DFT results

At the PBEsol level, InCuAgAu2 in R3m shows a minimum optical phonon frequency ω_min at the Γ point (imaginary modes negative) of 38.28 1/cm.
At the HSE06 level, SrSiS3 in Pm-3m shows a calculated E_gap of 0.00 eV.
According to LDA, the point defect Ti_V (site 1 of 3) in GaV3O8 in Cm (16.7% Ti-doped) has a cell spin magnetic moment of 2.98 μ_B and a largest on-site spin moment of 0.879 μ_B.
According to r2SCAN+rVV10, the point defect Cd_Zr in zircon (ZrSiO4) (site fraction 1/6) (remark: doubtful: the moment doesn't fit the electron count, so bands are partly filled on this k-mesh) has a cell spin magnetic moment of 1.875 μ_B and a largest on-site spin moment of 0.148 μ_B.